DFT results

formula & symmetry & case & theory & remark & result \\
\hline
NbTiZn$_6$ & #123 & - & HSEsol & - & electronic density of states near the Fermi level (within about 0.4 eV) 0.437 states/eV per atom \\
GeLa$_2$Zn & #225 & - & PBEsol & - & electronic density of states near the Fermi level (within about 0.4 eV) 0.724 states/eV per atom \\
Al$_{16}$Ir$_7$Ti$_6$ & #225 & neutral O at an interstitial site (O$_{i}$), supercell size: 29 atoms & optB86b-vdW & doubtful & electronic density of states near the Fermi level (within about 0.4 eV) 0.484 states/eV per atom \\
Al$_6$Ni & #148 & neutral Ni-on-Al antisite (NiAl), supercell size: 63 atoms & PBEsol & - & electronic density of states near the Fermi level (within about 0.4 eV) 0.383 states/eV per atom \\
Sc3PtAu2In3 & P31m & Cd substituting for Au, 1 in 6 & HISS & - & electronic density of states near the Fermi level (within about 0.4 eV) 0.270 states/eV per atom \\
C$_6$N$_2$Ti$_7$W & #6 & Pb substituting for Ti (PbTi) (site 1 of 7), substituted fraction x = 1/14 & r2SCAN+rVV10 & - & electronic density of states near the Fermi level (within about 0.4 eV) 0.294 states/eV per atom \\
anti-ThCr2Si2-type BiLa$_2$O$_2$ & - & - & OFR2 & - & electronic density of states near the Fermi level (within about 0.4 eV) 0.177 states/eV per atom \\
Pd$_5$Ti$_3$ & #123 & Cd substituting for Pd (CdPd) (next to 5 Pd and 5 Ti), 20% Cd-doped & PBEsol & - & electronic density of states near the Fermi level (within about 0.4 eV) 0.913 states/eV per atom \\
In$_8$IrLa$_2$ & #65 & - & HSE06 & - & electronic density of states near the Fermi level (within about 0.4 eV) 0.334 states/eV per atom \\
Ge$_2$HfPTi$_2$Zr$_3$ & #38 & - & mBEEF & - & electronic density of states near the Fermi level (within about 0.4 eV) 0.441 states/eV per atom; excess enthalpy over a mechanical mixture of P$\bar{6}$2m Zr$_3$Ti$_3$Ge$_2$P and P$\bar{6}$2m Zr$_3$Hf$_3$Ge$_2$P 7.202 meV per atom \\
CoNbRu$_3$Ti$_3$ & #38 & - & SOGGA & - & electronic density of states near the Fermi level (within about 0.4 eV) 0.646 states/eV per atom; spin polarisation near the Fermi level 17.24 %; maximum site-projected spin moment 1.221 μ_B \\
Ge$_3$Si$_3$Ta$_2$W & #5 & Mn substituting for Ta (MnTa), substituted fraction x = 1/6 & PBEsol & - & electronic density of states near the Fermi level (within about 0.4 eV) 0.332 states/eV per atom \\
AuCa$_2$Cu & #123 & - & HSE06 & - & electronic density of states near the Fermi level (within about 0.4 eV) 0.564 states/eV per atom \\
Ca3PdAl3Ge2 & P31m & Si substituting for Ge, 1 in 6 & PBEsol & - & electronic density of states near the Fermi level (within about 0.4 eV) 0.382 states/eV per atom \\
Sc2AuAl3 & R-3m & In substituting for Au, 1 in 8 & TASK & - & electronic density of states near the Fermi level (within about 0.4 eV) 0.583 states/eV per atom \\
NbRh2Zn & I4/mmm & neutral Rh vacancy, 32-atom cell & PBEsol & - & electronic density of states near the Fermi level (within about 0.4 eV) 0.468 states/eV per atom \\
Ca$_4$Cu & #114 & Zn substituting for Cu (ZnCu), 12.5% Zn-doped & HSE06 & - & electronic density of states near the Fermi level (within about 0.4 eV) 0.786 states/eV per atom \\
Al$_2$C$_4$W$_3$Zr$_3$ & #164 & Mn substituting for W (MnW) (6-fold site), substituted fraction x = 1/12 & HSE06 & - & electronic density of states near the Fermi level (within about 0.4 eV) 0.272 states/eV per atom; spin polarisation near the Fermi level 2.01 %; M$_{tot}$ per cell 2.055 μ_B; maximum site-projected spin moment 3.309 μ_B \\
Ir$_9$Mn$_2$Rh & #123 & - & r2SCAN & - & electronic density of states near the Fermi level (within about 0.4 eV) 0.994 states/eV per atom; spin polarisation near the Fermi level 24.42 %; maximum site-projected spin moment 3.419 μ_B \\
AsC$_2$SiTi$_4$ & #187 & - & mBEEF & - & electronic density of states near the Fermi level (within about 0.4 eV) 0.444 states/eV per atom \\
NiRhTaZn & #119 & W substituting for Ta (WTa), substituted fraction x = 1/8 & HSE06 & doubtful: the average over energy may be far from the value at the Fermi level itself, and can even change the other way & electronic density of states near the Fermi level (within about 0.4 eV) 0.310 states/eV per atom \\
CuMg$_2$Sc$_2$ & #139 & neutral Mg monovacancy (VMg), supercell size: 25 atoms & HSE06 & doubtful: the average over energy may be far from the value at the Fermi level itself, and can even change the other way & electronic density of states near the Fermi level (within about 0.4 eV) 0.517 states/eV per atom \\
niobium monosulfide & #156 & Pd substituting for Nb (PdNb), substituted fraction x = 1/18 & PBEsol & - & electronic density of states near the Fermi level (within about 0.4 eV) 0.528 states/eV per atom \\
Au$_6$CuInSn$_8$ & #164 & neutral Cu self-interstitial (Cu$_{i}$), supercell size: 48 atoms & PBEsol & - & electronic density of states near the Fermi level (within about 0.4 eV) 0.368 states/eV per atom \\
AlGe$_2$LaTi & #119 & - & PBEsol & - & electronic density of states near the Fermi level (within about 0.4 eV) 0.756 states/eV per atom \\
InIr$_4$Ti$_3$ & #123 & - & optB88-vdW & - & electronic density of states near the Fermi level (within about 0.4 eV) 0.687 states/eV per atom \\
Hf3C2Sb & P63/mmc & - & PBEsol & - & electronic density of states near the Fermi level (within about 0.4 eV) 0.333 states/eV per atom \\
Hf2MnIr & P4/mmm & Ni substituting for Ir, 1 in 8 & r2SCAN & - & electronic density of states near the Fermi level (within about 0.4 eV) 0.381 states/eV per atom \\
D0c AlPt$_3$ & - & Pb substituting for Al (PbAl), substituted fraction x = 1/8 & optB88-vdW & - & electronic density of states near the Fermi level (within about 0.4 eV) 0.524 states/eV per atom \\
Pd$_3$Te$_8$ & #148 & - & rev-vdW-DF2 & - & electronic density of states near the Fermi level (within about 0.4 eV) 0.527 states/eV per atom \\
Zn12In & C2/m & - & r2SCAN & - & electronic density of states near the Fermi level (within about 0.4 eV) 0.316 states/eV per atom \\
ZnWF6 & R-3 & Cr substituting for W, 1 in 4 & HSE06 & - & electronic density of states near the Fermi level (within about 0.4 eV) 0.135 states/eV per atom; spin polarisation near the Fermi level 100 %; M$_{tot}$ per cell 8 μ_B; maximum site-projected spin moment 2.609 μ_B \\